Computed values

## LiLa2RuO6 (space group P21/c)
r2SCAN+U results
bulk modulus: 105 GPa